1. PbVO2H [P4/mmm]: DFT (PBEsol) (remark: not the ground state; doubtful; without LO-TO splitting) ω_max(Γ) 1064 1/cm
2. GaAlO3 [R3c]: r2SCAN meta-GGA C33 426.6 GPa, C44 118.7 GPa, ν (Hill average) 0.269, speed of sound (longitudinal, polycrystalline) 8.947 km s⁻¹, vt (polycrystal) 5.030 km s⁻¹, Debye characteristic temperature from elastic data 799.2 K
3. rhombohedral CuAlSn2O6 [R3]: HSEsol mean atomic volume 10.6 Å3/atom
4. hexagonal BaHSCl [P63mc]: DFT (PBEsol) formation energy from the elements -1.57 eV per atom
5. hexagonal WAlB4 [P6/mmm]: rev-vdW-DF2 (remark: doubtful: it includes the strain energy of another functional's geometry) formation energy from the elements -0.09 eV per atom
6. B3As2Sb [P3m1]: r²SCANh calculated Eg^dir 2.293 eV
7. monoclinic CrRh2 [C2/m]: r2SCAN meta-GGA density of states within about 0.4 eV of the Fermi energy 1.078 states/eV per atom, maximum spin magnetic moment on a single atom 2.756 μ_B
8. monoclinic Al3GaSiO8 [Cm]: r2SCAN meta-GGA ω_max(Γ) of the simulation cell 940.1 1/cm, mixing enthalpy with respect to C2/m Al4SiO8 and C2/m Ga4SiO8 9.206 meV/atom
9. triclinic In2AlGaS6 [P1]: DFT (PBEsol) formation energy from the elements -0.71 eV per atom
10. tetragonal ZrInAl2 [P4/mmm]: HSE06 hybrid DFT bulk modulus B 98 GPa
11. tetragonal AgNiP [I4/mmm]: HSE06 hybrid DFT density of states within about 0.2 eV of the Fermi energy 0.362 states/eV per atom
12. tetragonal CsRb2ReO4 [I-4]: r2SCAN meta-GGA calculated bandgap energy 2.41 eV